{"formula": "Zr-O bond scission in Zr(OH)3-OSi(OH)3 (Zr silicate cluster model) by H2O2 in water without O-O bond cleavage", "case": "explicit solvation by 3 further H2O, 1 mol dm⁻³ etchant, mechanism in which the metal first coordinates the new ligand", "xc": "r²SCAN-D4/SMD//B3LYP-D4", "remark": "this method missed its lab check; the metal has fewer neighbors than in many solids, so may react far more easily than its film; the metal may hold too few waters; ωB97M-V's barriers on metals are below measured ones; forms with a further bridge, which can be much lower, were left out", "Gibbs energy barrier at 25 °C (largest rise from the reactants or any minimum reached first) [kJ/mol]": 48.1, "log10 of the Eyring rate per bond in s⁻¹ (25 °C, 1 mol/L of etchant)": 4.4}
{"formula": "α-alumina", "sg": "R-3c, No. 167", "case": "(Y_Al + F_O) complex, charge +1, atom: F with 3 Al at 1.93 to 2.20 Å and 1 Y at 2.39 Å, part of the defect", "xc": "PBEsol ΔSCF on r²SCAN geometries", "remark": "such values missed their lab check, which had only other elements", "core-level F 1s binding-energy shift (relative to F on O's site at charge +1) [eV]": -0.24}
{"formula": "wet-etch step in which H3PO4 and H3O⁺ in water jointly break the Si-O bond of the SiO2 cluster model Si(OSiH3)2(OH)-OH", "case": "3 additional explicit water molecules, 1 M preassociated etchant, associative pathway", "xc": "ωB97M-V/SMD//B3LYP-D4", "remark": "this method missed its lab check", "gas-phase electronic part of the Gibbs energy barrier at 25 °C [kJ/mol]": -54.9, "continuum solvation part of the Gibbs energy barrier at 25 °C [kJ/mol]": 44.8, "zero-point part of the Gibbs energy barrier at 25 °C [kJ/mol]": 16.4, "thermal enthalpy part of the Gibbs energy barrier at 25 °C [kJ/mol]": -1.9, "entropic (-TΔS) part of the Gibbs energy barrier at 25 °C [kJ/mol]": 64.4}
{"formula": "Nb at the coincidence interface of Mo(110) with N-terminated WC-type TaN(0001)", "case": "one solute atom per 1.05 nm², matched at 15:14 surface cells, rotated by 0.4°, TaN strained by 1.4% and -0.7%", "xc": "PBEsol", "remark": "the same calculation in r2SCAN missed its lab check; an idealized interface, with no sites tried inside the TaN; the fracture surfaces are metastable", "Rice-Wang change in the work of separation per solute atom (negative if embrittling) (solute on the TaN fracture surface) [eV]": -1.80}
{"formula": "the aqueous cleavage of the In-P bond of InCl2(H2O)-PH2 (a cluster model of InP) by acid hydrolysis with H3O⁺", "case": "3 further explicit waters, etchant at 1 mol/L, hydrolysis", "xc": "PBE0-D3(BJ)/SMD//B3LYP-D4", "remark": "this method missed its lab check; the metal has fewer neighbors than in many solids, so may react far more easily than its film; the metal may hold too few waters; ωB97M-V's barriers on metals are below measured ones", "Gibbs energy barrier at 25 °C (largest rise from the reactants or any minimum reached first) [kJ/mol]": 57.7, "log10 of the Eyring rate per bond in s⁻¹ (25 °C, 1 mol/L of etchant)": 2.7}
{"formula": "C-substituted o-ZrO2 (Pca2₁, polar) with C on 3.12% of anion sites and compensating vacancies on 3.12% of O sites", "case": "Zr32C2O60 supercell, cell shape and volume relaxed to zero stress", "xc": "r²SCAN+rVV10", "density [g/cm³]": 5.946, "effective polar phonon frequency [cm-1]": 296}
{"formula": "H3PO4-assisted hydrolysis of the Si–O bond in the SiO2 cluster model SiF3-OSiF3 in aqueous solution", "case": "1 M etchant, 3 more waters treated explicitly, associative channel, distinct from the lowest-lying path found", "xc": "ωB97M-V/SMD//B3LYP-D4", "remark": "this method missed its lab check; rough, as a constrained structure stands in for a saddle; the vibrations don't confirm a saddle", "Gibbs energy barrier at 25 °C (largest rise from the reactants or any minimum reached first) [kJ/mol]": 31.6}
{"formula": "gaseous Sn(Me-amd)2", "case": "name: bis(N,N'-dimethylacetamidinato)tin", "xc": "ωB97M-V//ωB97X-D3(BJ)", "remark": "the ion is at best metastable", "Sn 5p share of the extra electron's orbital in the rearranged anion [%]": 88, "N 2p share of the extra electron's orbital in the rearranged anion [%]": 6, "root-mean-square radius of the extra electron's orbital in the rearranged anion [Å]": 2.2}
{"formula": "the reaction H2* + Cl* → HCl* + H* on Co/Si-terminated CoSi(100) precovered with 8.5 Cl per nm²", "case": "1.17 nm² cell", "xc": "harmonic transition-state theory on r²SCAN+rVV10//rev-vdW-DF2", "remark": "the same calculation in rev-vdW-DF2 missed its lab check on clean surfaces' barriers; the surface itself rearranges; the barrier may be too high, as the path starts above the reactants' lowest state; the slab's lower magnetic state isn't used", "log10 of the backward rate constant in s⁻¹ (300 °C, per site at unit coverages)": -0.5}
{"formula": "CH3NH adsorbed on the Al-terminated NiAl(100) surface", "xc": "rev-vdW-DF2", "net Bader charge on the adsorbate [e]": -0.90, "work function change on adsorption (one adsorbate per 1.0 nm²) [eV]": -0.44, "highest harmonic wavenumber of the adsorbate [cm-1]": 3236}
{"formula": "amorphous-phase GeO2", "case": "reaction Ge-O + CH3OH → Ge-OCH3 + H-O of one molecule with one Ge-O bond, one 1.74 Å bond taken as typical, in a 126° Ge–O–Ge linkage with 4 O on the attacked Ge and 2 Ge on the leaving-group O, on reaching the transition state", "xc": "r²SCAN+rVV10", "remark": "a learned potential made the glass; the highest of 2 saddles", "Bader charge of the attacked Ge [e]": 2.51, "Bader charge of the leaving O [e]": -1.25, "Bader charge of the molecule's O [e]": -1.21, "Bader charge of the transferred H [e]": 0.65}
{"formula": "amorphous Ta2O5 bearing 4.7 OH groups per square nanometer", "case": "Mo atom (bonded to 2 O and 2 Cl, and to 2 O of the surface) of intact adsorbed MoO2Cl2, coverage 0.79 × 10¹⁴ cm⁻²", "xc": "r²SCAN+rVV10", "remark": "one small patch, and a learned potential made the glass; the surface is metastable, as it has a lower form", "height above the adsorbate-free surface's top heavy atom [Å]": -0.7}
{"formula": "thermal ALD of Ru on Ru(10-11) from Ru(CH2CHCHCH2)(PhEt), then H2", "case": "doses: 10 Pa for 2 s then 100 Pa for 10 s, with 5 s purges, PhEt: ethylbenzene", "xc": "a mean-field microkinetic model on optB88-vdW//rev-vdW-DF2 (worse than guessing on published processes)", "remark": "this model missed its lab check; the precursor already loosens a ligand as it lands; the model has no sink for the precursor's carbon, so any that stays limits growth; no growth of Ru, with solid C favoured; that may be false, as this functional puts deposition too far uphill", "net Ru growth per cycle (100 °C) [atoms/nm²]": 0.00, "net Ru growth per cycle (200 °C) [atoms/nm²]": 0.00, "net Ru growth per cycle (300 °C) [atoms/nm²]": 0.065, "net Ru growth per cycle (400 °C) [atoms/nm²]": 0.076}
{"formula": "orthorhombic Pca2₁ ZrO2", "case": "(101)-oriented film, +1% biaxial strain", "xc": "LDA", "remark": "not checked against measurements", "calculated band gap [eV]": 3.90}
{"formula": "dissociation of SiH2OC(CF3)(CHC(CF3)(O))* into hfac* and SiH2* on the Rh(100) surface", "case": "hfac: hexafluoroacetylacetonate", "xc": "harmonic transition-state theory on rev-vdW-DF2", "remark": "this method missed its lab check on barriers; the saddle is mainly another motion than the bond's breaking; a reactant or product has no intact minimum; further bonds break past the saddle", "log10 of the forward rate constant in s⁻¹ (200 °C)": 12.5, "log10 of the forward rate constant in s⁻¹ (300 °C)": 12.5, "log10 of the forward rate constant in s⁻¹ (400 °C)": 12.5}
{"formula": "aqueous half-reaction [WO2F2(OH)(H2O)]⁻ + H⁺ + e⁻ ⇌ [WOF2(OH)2]⁻ + H2O", "xc": "r²SCAN-D4/SMD//B3LYP-D4 with no outer waters", "remark": "the same calculation in ωB97M-V/SMD missed its lab check; the method's mean absolute error on like measurements is 0.26 V", "standard reduction potential vs SHE [V]": -0.84}